DFT-HSE06 gives BeZrN2 (Pnma, no. 62) a calculated bandgap energy of 3.04 eV.